Relaxed structures from a DFT study of interstitial Cr in BiSbTe3 (P2/m)

They can include metastable forms and reference structures, such as a clean host or a free molecule. Learned potentials proposed many of the starting structures, and made any amorphous part.

A periodic cell (Bi20CrSb20Te60, charge +2, atomic moments summing to 3.4 μB), relaxed in r2SCAN+rVV10:
101
Lattice="10.0357 4.3389 -10.3972 -2.5098 13.0166 10.3928 12.5419 4.3389 10.384" pbc="T T T"
Te 7.608 4.351 -6.678
Te 11.209 6.515 -6.646
Te 6.349 6.534 -3.78
Te 9.998 4.342 -3.71
Te 13.926 6.504 -3.726
Te 9.995 8.695 -3.7
Bi 5.03 4.363 -2.086
Sb 8.795 6.536 -2.05
Bi 12.577 8.768 -2.021
Sb 8.774 10.882 -2.02
Sb 16.299 6.502 -1.775
Te 3.746 2.174 -0.048
Te 7.532 4.354 -0.05
Te 3.766 6.501 -0.012
Te 11.298 6.509 0.007
Te 7.529 8.674 0.009
Te 15.044 8.692 0.036
Te 18.808 10.835 -0.003
Te 11.302 10.857 -0.027
Te 7.53 13.019 -0.01
Sb 6.338 6.568 1.937
Sb 13.838 15.16 1.945
Bi 2.449 4.317 2.005
Bi 10.026 4.426 1.975
Sb 13.807 6.505 2.034
Bi 2.508 8.669 2.017
Bi 10.035 8.702 2.026
Sb 21.322 10.837 1.982
Sb 6.285 10.862 1.994
Sb 13.811 10.851 2.041
Bi 10.036 13.042 2.041
Bi 17.552 12.983 2.02
Sb 6.298 15.19 2.042
Bi 9.997 17.388 1.997
Bi 17.554 8.675 2.066
Te 5.11 4.281 3.646
Te 12.619 17.387 3.612
Te 1.188 6.502 3.745
Te 8.72 6.542 3.739
Te 5.096 8.677 3.669
Te 12.604 8.688 3.708
Te 8.719 10.869 3.748
Te 5.091 13.019 3.71
Te 12.621 13.044 3.686
Te 20.135 13.02 3.685
Te 16.233 15.172 3.746
Te 16.24 6.507 3.783
Te 16.239 10.855 3.78
Te 8.734 15.207 3.756
Cr 6.27 2.179 5.185
Te 3.834 6.525 6.63
Te 11.333 6.489 6.62
Te 3.827 10.84 6.594
Te 11.347 10.827 6.627
Te 3.825 15.189 6.592
Te 11.347 15.155 6.635
Te 18.877 15.196 6.63
Te -0.068 8.677 6.69
Te 7.444 8.652 6.69
Te 14.974 8.678 6.664
Te 7.463 13.009 6.666
Te 14.971 13.019 6.706
Te 14.955 17.421 6.724
Te 7.449 4.314 6.762
Sb 13.768 6.508 8.333
Bi 10.03 8.654 8.335
Sb 6.255 10.846 8.334
Bi 2.512 13.021 8.309
Bi 10.031 12.995 8.349
Sb 6.259 15.191 8.34
Bi 10.07 4.308 8.38
Sb 6.227 6.537 8.432
Bi 2.515 8.713 8.356
Sb 13.78 10.835 8.382
Sb -1.256 10.859 8.394
Bi 17.559 13.028 8.358
Sb 13.73 15.131 8.435
Bi 10.041 17.271 8.399
Bi 17.615 17.38 8.37
Te 5.023 13.004 10.34
Te 12.542 4.341 10.382
Te 5.016 8.68 10.386
Te 12.537 8.678 10.386
Te 8.764 10.84 10.403
Te 1.259 10.861 10.38
Te 12.538 13.025 10.364
Te 8.769 15.188 10.367
Te 16.301 15.196 10.386
Te 12.534 17.343 10.423
Te 16.32 19.523 10.423
Sb 3.766 15.196 12.145
Sb 11.291 10.817 12.395
Bi 7.489 12.928 12.397
Sb 11.271 15.162 12.424
Bi 15.036 17.334 12.459
Te 10.072 13.003 14.077
Te 6.14 15.196 14.098
Te 10.068 17.355 14.085
Te 13.717 15.162 14.154
Te 8.858 15.183 17.023
Te 12.459 17.346 17.054

A periodic cell (Bi20CrSb20Te60, charge +2, atomic moments summing to 3.3 μB), relaxed in r2SCAN+rVV10:
101
Lattice="10.0357 4.3389 -10.3972 -2.5098 13.0166 10.3928 12.5419 4.3389 10.384" pbc="T T T"
Te 7.596 4.337 -6.722
Te 11.247 6.478 -6.709
Te 6.376 6.56 -3.783
Te 10.117 4.34 -3.701
Te 13.819 6.468 -3.721
Te 9.961 8.721 -3.699
Bi 5.072 4.386 -2.088
Sb 16.318 6.453 -1.972
Sb 8.804 6.623 -2.008
Bi 12.517 8.683 -2.013
Sb 8.754 10.91 -1.994
Te 3.78 2.209 -0.068
Te 7.565 8.672 -0.061
Te 7.52 4.32 0.028
Te 3.78 6.521 -0.019
Te 11.27 6.535 0.031
Te 15.041 8.663 -0.001
Te 11.289 10.853 -0.014
Te 7.533 13.041 -0.025
Te 15.007 13.037 0.036
Bi 10.029 17.384 1.788
Sb 21.284 10.839 1.928
Sb 6.257 15.249 1.948
Bi 2.516 4.366 1.976
Sb 6.293 6.53 1.975
Sb 13.82 6.495 2.026
Bi 2.508 8.673 2.019
Bi 17.534 8.678 2.008
Sb 13.821 10.793 1.97
Sb 6.298 10.891 2.013
Bi 10.06 13.02 1.981
Bi 17.544 12.999 2.018
Sb 13.768 15.085 1.982
Bi 10.019 4.338 2.069
Bi 10.022 8.701 2.066
Te 5.082 4.375 3.658
Te 1.19 6.491 3.729
Te 5.095 8.685 3.668
Te 12.609 8.661 3.697
Te 16.235 10.83 3.74
Te 5.116 13.026 3.673
Te 12.614 12.985 3.673
Te 20.136 12.993 3.654
Te 8.749 15.231 3.694
Te 12.435 17.367 3.686
Te 8.711 6.526 3.76
Te 16.253 6.501 3.76
Te 8.724 10.886 3.752
Te 16.201 15.149 3.752
Cr 10.011 17.351 5.207
Te 3.817 6.482 6.619
Te 11.337 6.537 6.6
Te 3.829 10.845 6.604
Te 11.348 10.876 6.636
Te 3.864 15.201 6.619
Te 18.882 15.218 6.618
Te 7.422 4.338 6.697
Te -0.073 8.704 6.671
Te 7.445 8.68 6.698
Te 15 8.723 6.681
Te 7.456 12.994 6.708
Te 14.981 13.053 6.704
Te 11.33 15.223 6.688
Te 14.98 17.368 6.694
Bi 10.031 4.352 8.299
Sb 13.784 6.549 8.325
Bi 2.517 8.67 8.301
Bi 10.031 8.692 8.346
Sb -1.28 10.872 8.345
Bi 2.518 13.028 8.297
Bi 17.574 13.047 8.335
Bi 17.582 17.367 8.349
Sb 6.244 6.474 8.353
Sb 6.246 10.836 8.389
Sb 13.778 10.873 8.396
Bi 10.021 13 8.391
Sb 6.261 15.082 8.432
Sb 13.834 15.207 8.431
Bi 10.034 17.34 8.585
Te 12.49 4.352 10.323
Te 1.269 10.834 10.339
Te 5.015 13.044 10.338
Te 8.764 6.514 10.384
Te 12.541 8.68 10.359
Te 8.757 10.845 10.382
Te 12.54 13.022 10.389
Te 8.759 15.157 10.435
Te 16.318 15.191 10.369
Te 12.59 17.353 10.432
Te 16.303 19.529 10.374
Sb 3.763 15.295 12.339
Sb 11.303 10.83 12.353
Sb 11.298 15.151 12.427
Bi 7.467 12.982 12.453
Bi 15.052 17.352 12.454
Te 10.08 12.976 14.067
Te 6.165 15.181 14.143
Te 13.743 15.166 14.149
Te 10.099 17.333 14.097
Te 8.829 15.202 16.993
Te 12.471 17.383 17.044

A periodic cell (Bi10CrSb10Te30, charge +2, atomic moments summing to 3.3 μB), relaxed in r2SCAN+rVV10:
51
Lattice="-7.5259 8.6777 0.0044 5.0161 4.3389 10.3884 2.5098 8.6777 -10.3928" pbc="T T T"
Sb 1.263 10.841 -8.394
Bi -2.503 13.031 -8.421
Te 0.095 8.625 -6.711
Te 0.091 13.004 -6.738
Te -3.778 15.167 -6.654
Te 3.71 10.812 -6.593
Te -1.263 6.503 -3.853
Te -1.127 10.787 -3.862
Te -1.113 15.222 -3.875
Te 2.458 8.745 -3.786
Te -5.035 13.114 -3.789
Te 2.427 13.034 -3.739
Sb 1.181 6.622 -2.176
Bi -2.295 13.004 -2.229
Bi -2.471 8.673 -2.084
Sb -6.435 10.577 -2.117
Bi 4.973 12.952 -2.067
Bi -2.478 17.3 -2.102
Sb 1.285 10.83 -2.025
Sb 1.275 15.184 -2.017
Cr -5.178 12.815 -1.042
Te 3.798 10.821 -0.054
Te -3.813 15.094 -0.068
Te 0.017 17.367 -0.073
Te -3.727 6.526 -0.021
Te 0.004 8.7 -0.024
Te -3.666 10.817 0.026
Te 0.041 13.018 -0.039
Te 3.794 15.177 -0.041
Te -0.103 4.374 0.08
Sb -1.274 6.57 2.005
Bi -5.02 8.699 2.033
Bi 2.465 8.667 2.014
Sb 6.3 10.828 2.011
Sb -1.188 10.884 1.981
Bi 2.537 13.019 1.984
Sb -1.189 15.148 1.97
Bi 2.481 4.352 2.217
Te 5.145 8.692 3.632
Te -2.426 8.727 3.683
Te 1.244 10.853 3.745
Te -2.371 13.033 3.707
Te 1.23 15.193 3.702
Te 1.219 6.567 3.822
Te 3.783 6.503 6.56
Te -3.722 10.819 6.603
Te -0.063 13.006 6.624
Te -0.077 8.692 6.661
Bi 2.504 8.687 8.336
Sb -1.281 10.765 8.366
Te -2.468 13.065 10.295

A periodic cell (Bi20CrSb20Te60, charge +1, atomic moments summing to 4 μB), relaxed in r2SCAN+rVV10:
101
Lattice="10.0357 4.3389 -10.3972 -2.5098 13.0166 10.3928 12.5419 4.3389 10.384" pbc="T T T"
Te 7.581 4.325 -6.704
Te 11.218 6.49 -6.63
Te 6.349 6.5 -3.759
Te 13.864 6.498 -3.79
Te 9.963 4.336 -3.703
Te 9.962 8.668 -3.716
Bi 12.551 8.671 -2.07
Bi 5.059 4.352 -2.016
Sb 8.781 6.507 -2.001
Sb 16.299 6.503 -2.045
Sb 8.758 10.843 -2.038
Te 3.76 2.173 0.006
Te 7.53 4.346 -0.003
Te 3.762 6.507 0.022
Te 11.296 6.518 -0.009
Te 7.523 8.676 -0.004
Te 15.054 8.662 -0.034
Te 11.285 10.844 -0.031
Te 18.805 10.836 -0.012
Te 7.517 13.007 -0.005
Sb 13.81 10.852 1.82
Bi 10.027 4.353 2.035
Sb 6.288 6.51 2.031
Sb 13.841 6.478 1.961
Bi 17.544 8.622 2
Bi 9.995 8.699 2.008
Sb 6.268 10.846 1.993
Sb 21.315 10.827 2.017
Bi 9.989 13.001 2.007
Bi 17.557 13.06 1.989
Sb 6.281 15.168 1.996
Sb 13.844 15.222 1.954
Bi 10.032 17.346 2.019
Bi 2.494 4.323 2.063
Bi 2.498 8.681 2.063
Te 5.086 4.34 3.707
Te 5.087 8.685 3.708
Te 12.616 8.704 3.655
Te 16.239 10.85 3.712
Te 8.7 10.851 3.749
Te 5.084 13.017 3.696
Te 12.616 12.997 3.652
Te 20.121 13.016 3.686
Te 8.713 15.176 3.745
Te 16.242 15.2 3.741
Te 12.62 17.355 3.672
Te 1.186 6.507 3.781
Te 8.717 6.528 3.758
Te 16.24 6.497 3.75
Cr 13.788 10.847 5.185
Te 3.827 6.506 6.609
Te 11.346 6.492 6.636
Te 3.832 10.863 6.622
Te 3.826 15.193 6.639
Te 11.35 15.193 6.626
Te 18.872 15.164 6.618
Te 7.46 4.332 6.677
Te -0.074 8.675 6.684
Te 7.469 8.677 6.69
Te 14.973 8.697 6.723
Te 11.348 10.841 6.667
Te 7.467 13.028 6.698
Te 14.971 12.986 6.722
Te 14.973 17.337 6.687
Bi 10.038 4.322 8.349
Bi 2.518 8.691 8.327
Bi 17.563 17.339 8.341
Sb 6.26 6.506 8.362
Sb 13.746 6.47 8.421
Bi 10.031 8.631 8.39
Sb -1.271 10.837 8.394
Sb 6.274 10.864 8.361
Bi 2.507 13.024 8.365
Bi 17.594 12.992 8.367
Bi 10.045 13.07 8.379
Sb 6.257 15.203 8.39
Sb 13.749 15.211 8.415
Bi 10.035 17.372 8.35
Sb 13.778 10.839 8.557
Te 5.021 8.685 10.364
Te 12.532 8.666 10.41
Te 1.253 10.84 10.383
Te 8.785 10.855 10.392
Te 5.019 13.02 10.395
Te 12.536 13.03 10.412
Te 8.781 15.2 10.389
Te 16.295 15.173 10.385
Te 12.539 17.354 10.385
Te 16.299 19.508 10.382
Te 20.061 21.688 10.375
Sb 11.295 10.846 12.414
Bi 7.515 13.031 12.426
Sb 3.773 15.195 12.388
Sb 11.291 15.187 12.422
Bi 15.046 17.335 12.418
Te 10.094 13.021 14.098
Te 10.107 17.37 14.083
Te 6.206 15.201 14.15
Te 13.728 15.194 14.166
Te 8.839 15.17 17.016
Te 12.461 17.354 17.095

A periodic cell (Bi10CrSb10Te30, charge +1, atomic moments summing to 3.9 μB), relaxed in r2SCAN+rVV10:
51
Lattice="-7.5259 8.6777 0.0044 5.0161 4.3389 10.3884 2.5098 8.6777 -10.3928" pbc="T T T"
Te -5.008 17.354 -10.371
Sb 1.273 10.834 -8.4
Bi -2.478 13.026 -8.355
Te 0.117 8.64 -6.689
Te 0.107 12.99 -6.688
Te 3.681 10.785 -6.559
Te -3.782 15.171 -6.623
Te -1.208 6.477 -3.769
Te -1.159 10.766 -3.819
Te -1.166 15.196 -3.812
Te 2.456 8.601 -3.706
Te -5.124 12.994 -3.733
Te 2.432 13.002 -3.683
Bi -2.455 12.96 -2.221
Sb 1.242 6.434 -2.022
Bi -2.478 8.637 -2.041
Sb -6.314 10.805 -2.027
Sb 1.285 10.762 -2.017
Bi 5.024 12.976 -2.02
Sb 1.273 15.192 -2.018
Bi -2.47 17.305 -2.037
Te 0.15 12.984 -0.104
Te -0.011 4.323 0.022
Te -3.751 6.511 0.016
Te 3.739 6.479 -0.019
Te 0.025 8.644 0.007
Te -3.792 10.814 -0.039
Te 3.775 10.804 0.01
Te 3.772 15.17 0.003
Te 0.022 17.334 0.004
Cr -2.34 12.966 0.975
Sb -1.256 6.478 1.993
Sb 6.319 10.865 1.994
Bi 2.557 13 2.036
Bi -5.031 8.684 2.057
Bi 2.53 8.65 2.054
Sb -1.119 10.663 2.067
Sb -1.125 15.312 2.131
Bi 2.35 4.335 2.174
Te -2.432 8.618 3.733
Te 5.113 8.699 3.741
Te 1.164 6.542 3.83
Te 1.29 10.825 3.807
Te -2.43 12.993 3.763
Te 1.306 15.167 3.818
Te 3.78 6.478 6.624
Te -3.712 10.826 6.644
Te -0.076 8.725 6.697
Te -0.087 13.01 6.708
Bi 2.513 8.648 8.365
Sb -1.274 10.82 8.412

A periodic cell (Bi10CrSb10Te30, charge +1, atomic moments summing to 4 μB), relaxed in r2SCAN+rVV10 with forces of up to 0.16 eV/Å left:
51
Lattice="-7.5259 8.6777 0.0044 5.0161 4.3389 10.3884 2.5098 8.6777 -10.3928" pbc="T T T"
Bi -2.553 13.041 -8.363
Sb 1.075 10.87 -8.335
Te 0.045 8.65 -6.666
Te 3.746 10.872 -6.667
Te 0.055 13.066 -6.675
Te -3.847 15.152 -6.575
Te -1.219 6.532 -3.779
Te -1.233 10.864 -3.751
Te -1.247 15.201 -3.775
Te 2.426 8.757 -3.718
Te 2.394 13.033 -3.704
Te -5.113 13.071 -3.728
Sb -6.307 10.844 -2.173
Bi 4.999 13.009 -2.061
Bi -2.504 17.383 -2.053
Sb 1.248 6.559 -2.029
Bi -2.498 8.663 -2.026
Sb 1.217 10.86 -2.001
Bi -2.515 13.041 -2.035
Sb 1.213 15.176 -2.018
Te -0.05 4.475 -0.045
Te -3.755 6.506 -0.005
Te 3.755 6.559 -0.016
Te -0.008 8.7 0.003
Te -3.726 10.856 0.013
Te 3.762 10.875 -0.004
Te -0.022 13.04 0
Te 3.726 15.209 -0.03
Te -0.009 17.38 -0.008
Te -0.045 21.587 -0.046
Cr 1.157 2.179 0.875
Sb -1.232 6.568 2.016
Bi 2.495 8.739 2.033
Sb 6.255 10.847 2.009
Sb -1.21 10.892 2.028
Bi 2.479 13.046 2.014
Sb -1.225 15.235 1.986
Bi 2.596 4.531 2.113
Bi -4.942 8.549 2.13
Te 5.084 8.669 3.698
Te -2.359 13.046 3.734
Te 1.195 6.587 3.807
Te -2.37 8.692 3.755
Te 1.222 10.891 3.779
Te 1.207 15.206 3.757
Te 3.757 6.51 6.562
Te -3.722 10.868 6.611
Te -0.096 8.675 6.67
Te -0.072 13.006 6.665
Bi 2.503 8.669 8.317
Sb -1.262 10.817 8.364

A periodic cell (Bi10CrSb10Te30, charge +3, net moment 3 μB), relaxed in HSE06:
51
Lattice="-7.5259 8.6777 0.0044 5.0161 4.3389 10.3884 2.5098 8.6777 -10.3928" pbc="T T T"
Te 2.491 8.718 -10.33
Sb 1.212 10.848 -8.353
Bi -2.488 13.112 -8.313
Te 0.057 8.67 -6.698
Te 0.12 13.036 -6.697
Te 3.672 10.848 -6.628
Te -3.819 15.214 -6.638
Te -1.165 6.505 -3.773
Te -1.197 10.816 -3.759
Te -1.241 15.123 -3.759
Te 2.451 8.679 -3.704
Te -5.134 12.992 -3.705
Te 2.409 13.023 -3.675
Sb 1.295 6.5 -2.052
Bi -2.53 12.918 -2.082
Bi -2.405 8.627 -2.029
Sb 1.291 10.806 -2.028
Sb -6.406 10.89 -2.025
Bi 4.971 13.1 -1.994
Sb 1.114 15.054 -2.006
Bi -2.506 17.246 -1.998
Te 0.019 8.633 -0.073
Te 0.029 13.072 -0.08
Te -0.002 4.337 -0.002
Te -3.75 6.537 0.033
Te 3.753 6.524 -0.016
Te -3.776 10.815 -0.039
Te 3.763 10.845 -0.006
Te 3.771 15.166 0.003
Te -0.029 17.297 0.069
Sb -1.249 10.814 1.739
Bi 2.499 4.228 2.037
Sb -1.119 6.448 2.001
Bi 2.553 8.591 1.986
Bi -5.12 8.728 2.031
Sb 6.232 10.885 2.009
Bi 2.504 13.122 1.99
Sb -1.116 15.315 1.995
Te -2.339 8.78 3.592
Te -2.359 12.86 3.607
Te 1.261 6.442 3.72
Te 5.117 8.668 3.662
Te 1.101 10.849 3.671
Te 1.239 15.245 3.749
Cr -1.259 10.845 5.19
Te 3.751 6.569 6.655
Te -3.612 10.842 6.713
Te -0.152 8.834 6.774
Te -0.169 12.915 6.788
Bi 2.517 8.786 8.346
Sb -1.264 10.874 8.642

A periodic cell (Bi10CrSb10Te30, charge +2, net moment 4 μB), relaxed in HSE06:
51
Lattice="-7.5259 8.6777 0.0044 5.0161 4.3389 10.3884 2.5098 8.6777 -10.3928" pbc="T T T"
Sb 1.238 10.795 -8.444
Bi -2.439 13.035 -8.349
Te 0.095 8.692 -6.721
Te 3.71 10.828 -6.743
Te 0.145 12.94 -6.741
Te -3.752 15.25 -6.663
Cr -2.504 17.354 -5.2
Te -1.171 6.503 -3.753
Te 2.574 8.676 -3.682
Te -1.18 10.861 -3.727
Te -5.124 12.982 -3.687
Te 2.372 13.092 -3.663
Te -1.195 15.202 -3.663
Te -1.256 19.46 -3.736
Sb -6.286 10.763 -2.07
Bi 4.955 12.999 -2.053
Sb 1.269 6.43 -1.989
Bi -2.436 8.664 -2.041
Sb 1.218 10.931 -1.974
Bi -2.545 12.992 -2.041
Sb 1.279 15.237 -1.963
Bi -2.495 17.344 -1.809
Te -3.772 6.478 -0.067
Te 7.475 12.99 -0.061
Te 0.002 4.412 -0.002
Te 0.003 8.676 -0.007
Te -3.75 10.87 -0.025
Te 0.005 12.94 -0.01
Te -3.769 15.161 0.018
Te 3.766 15.185 -0.009
Te 0.056 17.38 0.045
Te 3.778 10.875 0.055
Bi -5.025 8.689 1.801
Sb 6.232 10.916 1.95
Bi 2.552 4.362 2.03
Sb -1.214 6.421 1.959
Bi 2.443 8.689 2.03
Sb -1.262 10.925 1.976
Bi 2.456 13.048 2.078
Sb -1.235 15.269 2.06
Te 1.184 6.492 3.713
Te -2.568 8.677 3.667
Te 5.098 8.691 3.658
Te 1.178 10.851 3.741
Te -2.395 13.048 3.678
Te 1.21 15.229 3.757
Te 3.811 6.464 6.618
Te -0.089 8.659 6.705
Te -0.076 13.002 6.717
Bi 2.567 8.645 8.299
Sb -1.21 10.776 8.421

A periodic cell (Bi10CrSb10Te30, charge +1, net moment 5 μB), relaxed in HSE06:
51
Lattice="-7.5259 8.6777 0.0044 5.0161 4.3389 10.3884 2.5098 8.6777 -10.3928" pbc="T T T"
Sb 1.235 10.82 -8.445
Bi -2.47 13.038 -8.35
Te 0.082 8.673 -6.736
Te 3.726 10.812 -6.706
Te 0.126 12.978 -6.747
Te -3.813 15.215 -6.688
Cr -2.507 17.351 -5.202
Te -1.177 6.499 -3.743
Te -1.19 10.853 -3.731
Te -5.124 13.005 -3.673
Te 2.389 13.054 -3.658
Te -1.21 15.219 -3.699
Te 2.465 8.685 -3.644
Bi 4.987 12.993 -2.056
Sb 1.251 6.459 -1.979
Bi -2.461 8.662 -2.045
Sb -6.288 10.796 -2.034
Sb 1.222 10.884 -1.966
Bi -2.532 12.995 -2.039
Sb 1.283 15.212 -1.961
Bi -2.498 17.353 -1.87
Te 0.011 4.347 0.003
Te -3.745 6.481 -0.034
Te 0.003 8.677 -0.006
Te -3.755 10.862 -0.024
Te 3.752 10.872 0.021
Te -0.006 13.006 -0.015
Te 7.494 13.001 -0.036
Te -3.766 15.17 0.016
Te 3.766 15.185 -0.008
Te 0.038 17.369 0.018
Bi -5.022 8.678 1.861
Bi 2.537 4.359 2.027
Sb -1.217 6.47 1.953
Bi 2.467 8.692 2.033
Sb -1.245 10.896 1.967
Sb 6.235 10.888 1.954
Sb -1.232 15.237 2.026
Bi 2.463 13.048 2.054
Te -2.459 8.668 3.631
Te 1.196 6.5 3.719
Te 5.102 8.681 3.655
Te 1.183 10.855 3.731
Te -2.397 13.026 3.664
Te 1.207 15.217 3.748
Te 3.815 6.477 6.627
Te -0.075 8.68 6.723
Te -3.706 10.815 6.68
Te -0.081 13.012 6.72
Bi 2.561 8.645 8.322
Sb -1.212 10.804 8.42

A periodic cell (Bi10CrSb10Te30, net moment 4 μB), relaxed in HSE06:
51
Lattice="-7.5259 8.6777 0.0044 5.0161 4.3389 10.3884 2.5098 8.6777 -10.3928" pbc="T T T"
Sb 1.239 10.82 -8.468
Bi -2.473 13.031 -8.354
Te 0.077 8.673 -6.758
Te 0.122 12.973 -6.768
Te 3.737 10.811 -6.718
Te -3.803 15.211 -6.704
Cr -2.507 17.351 -5.202
Te -1.18 6.5 -3.732
Te -1.191 10.855 -3.722
Te -5.119 13.006 -3.653
Te -1.223 15.218 -3.687
Te 2.471 8.69 -3.62
Te 2.392 13.059 -3.636
Bi 4.989 12.998 -2.054
Sb 1.255 6.462 -1.976
Bi -2.455 8.665 -2.041
Sb -6.287 10.799 -2.017
Bi -2.524 12.994 -2.034
Sb 1.22 10.891 -1.949
Sb 1.278 15.213 -1.936
Bi -2.49 17.352 -1.867
Te 0.018 4.351 0.001
Te -3.743 6.484 -0.039
Te 0.003 8.676 -0.007
Te -3.755 10.864 -0.027
Te 3.749 10.87 0.025
Te -0.011 13.003 -0.013
Te 7.491 12.998 -0.038
Te -3.764 15.168 0.02
Te 3.767 15.184 -0.009
Te 0.04 17.373 0.02
Sb -1.217 6.462 1.937
Bi -5.028 8.679 1.858
Sb 6.234 10.886 1.949
Bi 2.531 4.361 2.023
Bi 2.461 8.689 2.029
Sb -1.249 10.894 1.964
Sb -1.231 15.234 2.007
Bi 2.46 13.041 2.051
Te -2.465 8.663 3.609
Te 5.1 8.671 3.636
Te -2.399 13.026 3.646
Te 1.196 6.5 3.709
Te 1.186 10.852 3.72
Te 1.216 15.216 3.735
Te 3.806 6.479 6.641
Te -0.069 8.679 6.743
Te -3.717 10.818 6.693
Te -0.078 13.021 6.738
Bi 2.563 8.652 8.325
Sb -1.212 10.806 8.423

A periodic cell (Bi10CrSb10Te30, charge +4), relaxed in HSE06:
51
Lattice="-7.5259 8.6777 0.0044 5.0161 4.3389 10.3884 2.5098 8.6777 -10.3928" pbc="T T T"
Te 2.483 8.736 -10.311
Sb 1.196 10.855 -8.339
Bi -2.507 13.116 -8.279
Te 0.047 8.683 -6.678
Te 0.14 13.049 -6.671
Te 3.667 10.842 -6.585
Te -3.823 15.218 -6.602
Te -1.139 6.519 -3.78
Te -1.187 10.826 -3.792
Te -5.146 12.972 -3.762
Te -1.248 15.145 -3.802
Te 2.465 8.666 -3.709
Te 2.428 13.041 -3.687
Sb 1.32 6.486 -2.057
Bi -2.413 8.643 -2.065
Sb -6.361 10.849 -2.09
Bi -2.535 12.916 -2.122
Sb 1.126 15.054 -2.059
Sb 1.284 10.794 -2.016
Bi 4.975 13.119 -1.987
Bi -2.497 17.247 -2.023
Te 0.01 8.64 -0.113
Te -3.77 10.826 -0.062
Te 0.033 13.07 -0.122
Te 0.003 4.337 0.021
Te -3.765 6.548 0.024
Te 3.759 10.845 0.002
Te 3.756 15.148 0.005
Te -3.749 15.204 -0.001
Te -0.023 17.304 0.12
Sb -1.241 10.827 1.769
Sb -1.111 6.408 2.004
Bi 2.54 8.595 1.984
Sb 6.223 10.9 2.014
Bi 2.485 13.103 2.015
Sb -1.116 15.348 2.012
Bi 2.543 4.209 2.109
Bi -5.132 8.745 2.072
Te -2.335 8.801 3.62
Te 1.266 6.431 3.739
Te 5.093 8.675 3.677
Te 1.04 10.823 3.691
Te -2.32 12.779 3.708
Te 1.252 15.237 3.777
Cr -1.349 10.74 5.174
Te 3.755 6.578 6.636
Te -0.162 8.92 6.749
Te -3.619 10.835 6.66
Te -0.185 12.892 6.722
Bi 2.559 8.814 8.36
Sb -1.259 10.913 8.595

A periodic cell (Bi10CrSb10Te30), relaxed in HSE06:
51
Lattice="-7.5259 8.6777 0.0044 5.0161 4.3389 10.3884 2.5098 8.6777 -10.3928" pbc="T T T"
Sb 1.241 10.862 -8.399
Bi -2.504 13.089 -8.382
Te 0.088 8.661 -6.759
Te 0.067 12.982 -6.744
Te 3.671 10.908 -6.623
Te -3.857 15.152 -6.634
Te -1.158 6.487 -3.824
Te -1.227 10.872 -3.819
Te 2.419 8.693 -3.675
Te -5.13 13.035 -3.658
Te 2.35 12.988 -3.66
Te -1.252 15.125 -3.7
Bi -2.525 8.648 -2.255
Sb 1.232 6.46 -2.033
Sb -6.32 10.817 -1.965
Sb 1.228 10.85 -2.039
Bi -2.513 12.969 -2.026
Bi 5.026 13.004 -1.987
Sb 1.233 15.135 -1.971
Bi -2.511 17.32 -1.998
Te 0.113 4.191 -0.124
Te 3.719 10.848 -0.051
Te 7.451 12.995 -0.111
Te 0.067 13.13 -0.115
Te -0.137 8.678 0.043
Te -3.773 15.173 -0.02
Te 3.761 15.226 -0.048
Te 0.012 17.37 -0.033
Te -3.686 6.655 0.057
Te -3.684 10.71 0.074
Cr -2.442 8.674 1.709
Sb -1.137 6.411 1.89
Bi 2.548 4.326 2.049
Bi 2.437 8.693 1.995
Sb 6.271 10.838 1.958
Sb -1.158 10.976 1.967
Bi 2.492 13.037 1.999
Sb -1.231 15.243 1.97
Bi -5.207 8.703 2.054
Te 5.097 8.681 3.616
Te 1.242 6.519 3.714
Te 1.249 10.854 3.737
Te -2.415 13.032 3.695
Te 1.208 15.203 3.688
Te -2.473 8.614 4.048
Te -0.078 12.967 6.559
Te 3.822 6.532 6.699
Te 0.019 8.733 6.663
Te -3.696 10.85 6.661
Sb -1.221 10.847 8.256
Bi 2.531 8.693 8.359

A periodic cell (Bi10CrSb10Te30, net moment 4 μB), relaxed in HSE06 with forces of up to 0.11 eV/Å left:
51
Lattice="-7.5259 8.6777 0.0044 5.0161 4.3389 10.3884 2.5098 8.6777 -10.3928" pbc="T T T"
Sb 1.215 10.805 -8.442
Bi -2.526 13.078 -8.358
Te 0.066 8.687 -6.751
Te 0.079 13.005 -6.74
Te 3.596 10.951 -6.601
Te -3.872 15.162 -6.585
Te -1.163 6.447 -3.804
Te -1.193 10.859 -3.788
Te 2.419 8.695 -3.654
Te -5.087 12.981 -3.683
Te 2.425 13.067 -3.661
Te -1.226 15.167 -3.714
Bi -2.521 8.605 -2.251
Sb 1.264 6.474 -2.021
Sb -6.288 10.872 -1.991
Sb 1.226 10.856 -2.006
Bi -2.504 12.957 -2.013
Bi 5.041 13.027 -1.983
Sb 1.225 15.139 -2.018
Bi -2.493 17.356 -2.016
Te 0.102 4.171 -0.16
Te -3.826 6.501 -0.07
Te 0.103 8.667 -0.128
Te -3.741 10.775 0.04
Te 3.756 10.856 -0.002
Te -0.005 13.021 -0.014
Te -3.776 15.158 -0.003
Te 3.742 15.232 0.01
Te -0.022 17.383 0.028
Cr -2.319 8.5 1.155
Sb -1.055 6.192 1.916
Sb 6.272 10.871 1.949
Sb -1.218 15.287 1.94
Bi 2.549 4.363 2.038
Bi 2.483 8.711 1.988
Bi 2.47 13.05 1.991
Bi -5.172 8.764 2.245
Sb -1.259 10.996 2.29
Te 5.102 8.69 3.623
Te 1.217 6.518 3.716
Te 1.197 15.209 3.709
Te 1.274 10.846 3.789
Te -2.456 13.168 3.772
Te -2.539 8.919 3.869
Te -0.065 12.863 6.551
Te 3.83 6.496 6.676
Te -0.081 8.639 6.691
Te -3.783 10.889 6.678
Bi 2.514 8.654 8.335
Sb -1.247 10.871 8.281
Te -2.505 13.009 10.383
